Calculated properties

An O atom (bonded to 2 In and 1 Ga; 3.24 Å from the defect) at an O vacancy holding one H (charge -1; as H on metal; the missing O was bonded to 2 In and 2 Ga; nearest metals In at 1.6 Å, In at 2.1 Å, Ga at 2.2 Å, Ga at 2.3 Å and Zn at 3.4 Å) in amorphous mixed oxide of indium, gallium and zinc in the atomic proportions 2:3:1 was studied in DFT-r2SCAN (remark: not checked against measurements; a learned potential made the glass; metals trap two of the electrons, and in HSE06 such forms are almost never as stable as charge +1; without the cell's charged background, about 0.2 eV higher per unit of positive charge; with the core hole its sign may differ), where its initial-state O 1s binding-energy shift (relative to its element's mean in the defect-free film) equals -0.01 eV and its initial-state O 1s binding-energy shift (relative to the same atom without the defect) equals -0.03 eV. Within optB88-vdW//rev-vdW-DF2, the conversion of adsorbed 1,3-cyclohexadiene into cyclo[CH2CHCHCHCHCH]* and H* on Ir(111) precovered with 6.8 Cl/nm² (1.03 nm² cell, chd: 1,3-cyclohexadiene) (remark: the same calculation in rev-vdW-DF2 missed its lab check on clean surfaces' barriers; the barrier may be too high, as the path starts above the reactants' lowest state; the layer rearranges into a higher form than its reference, and a lower one may exist) is found to have an activation barrier from the adsorbed reactant of 0.73 eV and an energy of the transition state less that on the clean surface, both relative to the gas of 1.32 eV. Within r2SCAN+rVV10, single Cd atom on free-standing ML 1H-WSe2 with a pair of nearest-neighbour vacant Se columns (at its landing site) (remark: this method missed its lab check) is found to have a distance from the sheet's mid-plane of 2.09 Å. Within ωB97M-V/SMD//B3LYP-D4, the first intermediate in the aqueous cleavage of the Si-N bond of Si(NH2)F2-NHSiH3 (a cluster model of silicon nitride) by water (helped by NH3) (3 further explicit waters, etchant at 1 mol/L, associative path; at this point: adduct) is found to have a Si-N Wiberg bond order (bond to the leaving group) of 0.75, an intrinsic atomic orbital charge on the central Si of 1.87 e, an intrinsic atomic orbital charge on the leaving N of -1.19 e and a Si-O Wiberg bond order (new bond) of 0.65. Within harmonic transition-state theory on r2SCAN+rVV10//rev-vdW-DF2, NiCl2(ads) → NiCl(ads) + Cl(ads) on Ni-terminated δ-Ni2Si(100) (axes b < a < c), I-precovered at 5.7 nm⁻² (simulation cell of 1.05 nm² in the surface plane) (remark: the same calculation in rev-vdW-DF2 missed its lab check on clean surfaces' barriers; the barrier may be too low, as DFT didn't follow the whole path) is found to have a log10 of the backward rate constant in s⁻¹ (300 °C, per site at unit coverages) of 1.3 and a log10 of the reaction probability per collision from the gas (300 °C, if the layer doesn't block it) of 0.0. Within PBEsol on HSE06 geometries, a gallium-for-aluminum substitution complexed with a lanthanum-for-aluminum substitution in corundum (aluminum oxide) (charge +1, spin 1/2, about C1 symmetry, nucleus: O with 4 Al at 1.86 to 1.99 Å, 2.52 Å from the atom with the most spin) is found to have an isotropic ¹⁷O hyperfine coupling a of -3.73 MHz, an axial ¹⁷O hyperfine coupling b (A∥ = a + 2b) of -9.29 MHz, a quadrupole coupling eQVzz/h of ¹⁷O of 1.76 MHz and a net spin on the atom (in its Voronoi cell) of 0.056 electrons. An N atom (bonded to 2 C and Hf, and to Hf of the surface; one of 2 alike) of intact adsorbed Hf(NMe2)4 on amorphous HfO2 with a surface fluorine density of 6.7 nm⁻² (adsorption density 0.84 nm⁻²) was studied in r2SCAN ΔSCF on r2SCAN+rVV10 geometries (remark: not checked against measurements; one small patch, and a learned potential made the glass; the surface is metastable, as it has a lower form), where its core-level N 1s binding-energy shift (relative to N bonded to 2 C and Hf in gaseous Hf(NMe2)4) equals 1.14 eV, its initial-state part of the N 1s shift (relative to N bonded to 2 C and Hf in gaseous Hf(NMe2)4) equals 2.12 eV and its final-state (screening) part of the N 1s shift (relative to N bonded to 2 C and Hf in gaseous Hf(NMe2)4) equals -0.98 eV. An O atom (bonded to C, and to 2 Co of the surface) of intact adsorbed EtCOOH on pristine cobalt (0001) substrate (adsorption density 1.19 nm⁻²) was studied in PBEsol ΔSCF on r2SCAN+rVV10 geometries (remark: its lab check passed, but had no case like this), where its core-level O 1s binding energy (from the Fermi level, calibrated to one measured line) equals 532.74 eV. A Ga atom (bonded to 4 O and 1 H; to 5 O without the defect; 1.77 Å from the defect) at an O vacancy holding one H (charge +1; as H on metal; the missing O was bonded to 3 Ga; nearest metals Ga at 1.9 Å, Ga at 2.0 Å, Ga at 2.3 Å, Ga at 3.4 Å and Ga at 3.4 Å) in gallium zinc oxide (amorphous, 5 Ga per 1 Zn) was studied in LAK on r2SCAN geometries (remark: such values missed their lab check; a learned potential made the glass), where its quadrupole coupling C_Q of ⁷¹Ga equals 7.3 MHz. A Ga atom (bonded to 5 O; 3.61 Å from the defect) at an O vacancy (charge 0; the missing O was bonded to 3 In; nearest metals In at 1.7 Å, In at 2.1 Å, In at 2.5 Å, In at 3.1 Å and In at 3.1 Å) in amorphous mixed oxide of indium, gallium and zinc in the atomic proportions 4:1:1 was studied in LAK on r2SCAN geometries (remark: such values missed their lab check; a learned potential made the glass; it may ionize in a larger cell), where its quadrupole coupling C_Q of ⁷¹Ga equals -16.9 MHz. A scandium-for-zirconium substitution complexed with a silicon-for-zirconium substitution in monoclinic zirconium dioxide (charge -1, C1 symmetry, local vibrational mode: the 3rd highest of 3, mainly a stretch of O-Si) was studied in HSE06 at r2SCAN's lattice (remark: its lab check passed, but had no case like this), where its harmonic wavenumber equals 868 cm-1. monoclinic (P21/c) ZrO2 with Tm on 6.25% of the cation sites and compensating vacancies on 1.56% of the O sites (stress-free, one quasi-random Zr30Tm2O63 cell) was studied in DFT-r2SCAN, where its mean static permittivity (at fixed strain) equals 19.8, its lowest principal static permittivity (at fixed strain) equals 16.5, its middle principal static permittivity (at fixed strain) equals 20.7 and its highest principal static permittivity (at fixed strain) equals 22.1. The reaction C2H2(g) → C2H2* (addition to dangling bonds; one C atom bonds to each site) at two top atoms that face each other across a trough (bare Ge and bare Ge) on H-terminated Si(110) except at the reaction site (1.25 nm² slab cell) was studied in r2SCAN+rVV10 (remark: this method missed its lab check on barriers; a lower path may exist), where its activation barrier (from the adsorbed state) equals 0.08 eV, its transition-state energy (relative to the separated reactants) equals -0.07 eV, its reverse barrier equals 2.15 eV and its overall barrier (largest rise from any state to a later one) equals 0.08 eV. Hf on Al's site in wurtzite AlN (space group P63mc) (charge -1, spin 1, about Cs symmetry, nucleus: Al with 4 N at 1.87 to 1.90 Å, 3.07 Å from the atom with the most spin) was studied in DFT-HSE06 (remark: the ground state is unsure), where its quadrupole coupling eQVzz/h of ²⁷Al equals -1.36 MHz, its field-gradient asymmetry η equals 0.04, its net spin on the atom (in its Voronoi cell) equals 0.015 electrons, its net s spin on the atom (in its PAW sphere) equals 0.003 electrons and its net d spin on the atom (in its PAW sphere) equals 0.005 electrons. InAlP2 (P-4m2) with Si on 12.5% of the Al sites (1.4×10²¹ cm⁻³) (ordered alloy, periodic array of neutral dopants, at the undoped r2SCAN lattice, no spin-orbit coupling) was studied in TASK on r2SCAN geometries (remark: not checked against measurements), where its shift of the valence band edge on doping (aligned at the host's cores) equals -0.054 eV, its spectral weight kept by the valence band edge equals 99 %, its share of the valence band edge on Si equals 0.6 %, its shift of the conduction band edge on doping (aligned at the host's cores) equals -0.150 eV, its spectral weight kept by the conduction band edge equals 95 % and its share of the conduction band edge on Si equals 6.3 %. Si-Si bond cleavage in SiH2(NH2)-SiH3 by OH⁻ in aqueous solution (Si-rich SiN_x cluster model) (3 additional explicit water molecules, 1 M etchant, associative mechanism) was studied in LC-ωPBE-D3(BJ)/SMD//B3LYP-D4 (remark: this method missed its lab check), where its Gibbs energy of the reactant complex relative to the separated reactants (25 °C) equals 29.5 kJ/mol, its Gibbs energy of the first transition state relative to the separated reactants (Si-O forms and H transfer, 25 °C) equals 40.4 kJ/mol, its Gibbs energy of the first intermediate relative to the separated reactants (adduct, 25 °C) equals 22.1 kJ/mol, its Gibbs energy of the second transition state relative to the separated reactants (Si-Si breaks, 25 °C) equals 46.3 kJ/mol, its Gibbs energy of the second intermediate relative to the separated reactants (with the bond broken and a new group on the center, 25 °C) equals 18.1 kJ/mol and its Gibbs energy of the third transition state relative to the separated reactants (H transfer, 25 °C) equals 20.2 kJ/mol.